Calculated properties

amorphous InGaZnO4, Ga atom (bonded to 4 O at 1.82 to 1.92 Å), defect-free, quenched sample 5 | r²SCAN (remark: such values missed their lab check; a learned potential made the glass) | ⁷¹Ga NMR quadrupolar coupling parameter C_Q: -19.2 MHz | EFG asymmetry parameter η: 0.65
V_Se–V_Se vacancy pair (adjacent sites, same plane) in free-standing puckered ML GeSe | r²SCAN+rVV10 | preferred charge state when the Fermi level lies at the middle of the band gap: 0.00 e
(0001)-oriented α-Al2O3 with a hydroxylated surface, 15.3 bridge-bonded OH per nm², reaction O-H* + ZrCp(NMe2)3 → O-Zr(C5H5)(NMe2)2* + HNMe2 (first ligand exchange), 1.37 nm² slab cell | r²SCAN+rVV10 | d(H–N) at the TS (bond formed): 1.30 Å | d(Zr–O) at the TS (bond formed): 2.32 Å | R(O-H) in the transition-state geometry, bond broken: 1.24 Å | R(Zr-N) in the transition-state geometry, bond broken: 2.32 Å | lower limit of the transition-state imaginary frequency: 1139 cm-1
gaseous AlMe2(CH2tBu), name: dimethyl(neopentyl)aluminium | ωB97M-V//ωB97X-D3(BJ) | cation relaxation energy (E_relaxed − E_neutral geometry): -0.93 eV
SiBr2I2 adsorbed on Si-terminated t-WSi2(112) | rev-vdW-DF2 (remark: an adsorbate has partly split; a pose with a barely broken bond is lower; some starts fell apart, so it may be short-lived) | vibrational zero-point energy change accompanying adsorption: -0.02 eV | net Bader charge of the adsorbate: -0.96 e | adsorbate-induced work function change, one adsorbate per 1.24 nm²: 0.65 eV | upper end of the adsorbate's harmonic vibrational spectrum: 352 cm-1
Rh3InPbS2 (R-3m, No. 166), DFT-r2SCAN optimised crystal structure | PBEsol + Boltzmann transport with a constant relaxation time (remark: the same calculation in r2SCAN missed its lab check on Hall coefficients for a constant mean free path; a component's sign depends on the scattering that is assumed; so anisotropic that a polycrystal's value can lie far from the mean) | ordinary low-field Hall coefficient R_H for B ∥ a at 295 K (negative for electrons): 33.8 ×10⁻¹⁰ m³/C | ordinary part of the weak-field Hall coefficient at 295 K for H//c (R_H < 0 if electron-like): 11.3 ×10⁻¹⁰ m³/C | ordinary R_H at 295 K (low-field limit, directional average, negative if electron-like): 26.3 ×10⁻¹⁰ m³/C
wurtzite AlN with Gd on 8.33% of the cation sites, (0001) film at -3% biaxial strain, one quasi-random Al44Gd4N48 cell | r²SCAN+rVV10 | mean Born effective charge of Al, ⊥ c: 2.56 e | mean Z*_33 of Al (3 ∥ c): 2.69 e | mean Born effective charge of Gd, ⊥ c: 3.23 e | mean Z*_33 of Gd (3 ∥ c): 3.31 e | mean Born effective charge of N, ⊥ c: -2.61 e | mean Z*_33 of N (3 ∥ c): -2.74 e
TiN(100) (clean surface), Al atom (bonded to O and 2 C, and to N of the surface) of intact adsorbed AlMe2(OiPr), surface coverage 0.86 nm⁻² | PBEsol ΔSCF on r²SCAN+rVV10 geometries (remark: not checked against measurements; the hole is probably overscreened in this small cell) | core-level Al 2p3/2 binding-energy shift (relative to Al bonded to O and 2 C in gaseous AlMe2(OiPr), after adding the adsorbate-free surface's work function): -2.83 eV
adsorbed SiI3 on the Si-terminated (011) facet of IrSi (axes chosen so that b < a < c) | RPBE//rev-vdW-DF2 (remark: the same calculation in rev-vdW-DF2 missed its lab check; some starts fell apart, so it may be short-lived) | formation energy relative to HI(g), SiH4(g) and H2(g): -2.59 eV
a-InGaZnO (In:Ga:Zn = 4:1:1), O vacancy holding one H (charge 0; as H on metal; the missing O was bonded to 3 In and 1 Ga; nearest metals In at 1.8 Å, In at 1.9 Å, In at 2.5 Å, In at 3.3 Å and In at 3.4 Å) | LAK on r²SCAN geometries (remark: not checked against measurements; a learned potential made the glass; it may ionize in a larger cell; this form is never the stable one in HSE06) | second-moment width √M_2 of the full In, Ga and H ESR hyperfine envelope: 238.9 mT | standard deviation σ of the entire In, Ga and H hyperfine pattern in ESR after removing the nucleus with the largest contribution: 156.1 mT | participation ratio (PR) of the spin density as a fraction of a roughly 170-atom cell: 0.055
breakdown of CCHCHCC already adsorbed on Al/Sc-terminated Al3Sc(111) into CHCHC* and C2* | optB88-vdW//rev-vdW-DF2 (remark: the same calculation in rev-vdW-DF2 missed its lab check; the surface itself rearranges) | activation barrier relative to the adsorbed reactant: 0.87 eV
HF-induced Ge–H bond breaking in the SiGe model cluster Ge(SiH3)3–H in water, explicit solvation by 3 extra waters, 1 molar etchant, direct channel, not via an adduct | ωB97M-V/SMD//B3LYP-D4 (remark: this method missed its lab check) | relative Gibbs energy of the pre-reactive complex (25 °C, separated reactants as zero): 32.1 kJ mol⁻¹ | Gibbs energy of activation Δ‡G from separated reactants (germanium–fluorine bond formation, germanium–hydrogen bond cleavage and hydrogen transfer, T = 25 °C): 149.2 kJ mol⁻¹ | ΔG(separated reactants → product complex) at 25 °C: 25.2 kJ mol⁻¹
gas-phase dissociative ionization e⁻ + V(OMe)3 → V(OMe)2⁺ + OCH3 + 2 e⁻ | PBE0-D3(BJ)//ωB97X-D3(BJ) (remark: not checked against measurements) | thermochemical threshold E_th(0 K): 10.34 eV
BN (F-43m), Zr on B's site | HSE (remark: not converged with the cell's size; this method missed its lab check on levels) | emission FWHM at room temperature for hole capture in charge state 0: 0.59 eV
CuBe (Pm-3m, No. 221), shear displacement of 1/2[11-1] across the (112) slip plane | RPBE on r²SCAN geometries (remark: not checked against measurements) | γ_us (normal relaxation only): 733 mJ/m² | generalized stacking fault energy (GSFE) at the end of the slip path, relaxed only normal to the fault plane: 347 mJ/m²
pristine Mo(110), reaction GaMe3 → C3H8Ga* + H* (by C-H scission; GaMe3 = trimethylgallium), lateral cell area: 1.12 nm² | r²SCAN+rVV10 | transition-state Bader charge of the reacting Mo atom: 0.35 e | transition-state Bader charge of the reacting C atom: -0.60 e | transition-state Bader charge of the reacting H atom: -0.26 e
Ge(100)-(2×1) with the dangling bond of each dimer atom saturated by H, band of the Ge-N stretch of N bonded to two C and Ge (mixed with the skeletal bend at N bonded to two C and Ge; one mode per cell) at the reacting site after the step Ge-H* + SiMe3(NMe2) → Ge-NMe2* + SiHMe3, lateral cell size 1.3 nm² | GGA-PBEsol (remark: not checked against measurements; the product may have lower forms; rough, from few k-points) | infrared intensity per cell, sum of the two in-plane polarizations: 17 km/mol
interstitial H2O (molecular or as 2 OH) in a-In-Ga-Zn-O with In:Ga:Zn = 2:1:1, charge 0, as two hydroxyls, with O bonded to Ga at 1.86 Å, Zn at 1.95 Å, and O bonded to Ga at 2.03 Å, Zn at 2.05 Å, In at 2.21 Å | r²SCAN (remark: a learned potential made the glass) | highest harmonic frequency from a partial Hessian of the defect atoms only: 3339 cm-1 | mean QTAIM charge of those O atoms: -1.29 e
transfer of one H atom from adsorbed cyclo[CH2CH2CH2CHCH] to the surface, giving cyclo[CH2CH2CHCHCH]*, on the silicon-terminated (110) facet of Mo3Si | harmonic transition-state theory on r²SCAN+rVV10//rev-vdW-DF2 (remark: the same calculation in rev-vdW-DF2 missed its lab check on barriers) | decadic logarithm of the forward rate coefficient in s⁻¹ at 200 °C: 5.9 | decadic logarithm of the forward rate coefficient in s⁻¹ at 300 °C: 7.2 | decadic logarithm of the forward rate coefficient in s⁻¹ at 400 °C: 8.1 | log10(k_rev/s⁻¹) at 300 °C, per site at unit coverages: 8.4 | log10 of the reaction probability per incident gas molecule at 300 °C: -3.2
dissociation of SiI3OCH(CH2N(CH3)2)(CH3)* into dmap* and SiI3* on Ni/Si-terminated NiSi(111), dmap: 1-dimethylamino-2-propoxide | rev-vdW-DF2 (remark: this method missed its lab check; a lower path, on which other bonds change too, may exist; it probably has a faster way to split; only an estimate, as no saddle converged) | activation barrier relative to the adsorbed reactant: 1.08 eV | transition-state energy referenced to the vapor-phase reactant: -0.72 eV
Ni at the coincidence interface of Cu(111) with Ti-terminated TiN(111), one solute atom per 0.66 nm², matched at 4:3 surface cells, rotated by 30°, TiN strained by -2.4% and -2.4% | GGA-PBEsol (remark: the same calculation in r2SCAN missed its lab check; an idealized interface, with no sites tried inside the TiN; the conductor would break within itself first) | ΔW_sep per solute atom (Rice-Wang), solute on the TiN fracture surface, negative for embrittlement: 0.52 eV
gas-phase dissociative ionization e⁻ + GeH2(OMe) → GeH2⁺ (as loosely held pieces) + OCH3 + 2 e⁻ | r²SCAN-D4//ωB97X-D3(BJ) (remark: not checked against measurements) | thermochemical threshold E_th(0 K): 11.57 eV
polar orthorhombic Pca2₁ HfO2 with La on an Hf site paired with a vacant O site at the 180° domain wall on (100), tetragonal mode preserved across the wall, polar layers in registry, charge state +1, defect pair at (0.5, 0, 0.5) and (0.25, -0.25, 0.25) in the nonpolar parent cell, 3-fold coordinated O site, one pair per 51 Å² of wall, wall motion with O remaining inside its cation tetrahedron | r²SCAN on r²SCAN+rVV10 geometries (remark: not checked against measurements; the defect changes its form as the wall passes; a layer can be half reversed, so the wall's places are only nominal; the wall slides freely from some places; the fixed cell favours places midway through a step; depends on the cell's width; uncorrected for its images' field, which can attract the wall) | energy barrier for the domain wall to step through the defect in the easier direction: 0.219 eV | energy barrier for the DW to step through the point defect, hard direction of motion: 0.511 eV | E_a for domain-wall motion past the defect (overall, easy direction): 0.681 eV | overall energy barrier for the domain wall to pass the defect, harder direction: 1.517 eV
gaseous GaEt3, name: triethylgallium (TEGa) | PBE0-D3(BJ)//ωB97X-D3(BJ) (remark: not checked against measurements; the ion is at best metastable) | adiabatic electron affinity E_ea: -0.02 eV | VDE of the anion: 0.72 eV